First-principles data

Task: estimate the rVV10 result for NbSnS3Se (P3m1, trigonal).
Answer: elastic constant C33 43.98 GPa, elastic constant C44 10.23 GPa and VRH Poisson's ratio 0.261

Q: What does HSE06 give for the Hf-Pt-Pd-Cu compound HfPtPdCu (I-4m2, tetragonal) ((001) in-plane biaxial strain of +1.6%)?
A: The density of states N(E) averaged over approximately E_F ± 0.2 eV is 0.318 states/eV per atom, the ⟨v_F⟩ is 6.549 10⁵ m/s and the average of the two in-plane principal stresses (tension taken as positive) is 3.096 GPa.

Q: What does GGA-PBEsol give for MoIr2Si2 (molybdenum iridium silicide) (P-3m1, trigonal) (remark: without LO-TO splitting)?
A: The ω_max(Γ) is 362 1/cm.

Task: estimate the GGA-PBEsol result for the Er-Ni-Al compound Er2Ni2Al (Immm, orthorhombic).
Answer: net spin moment 1.01 μB per atom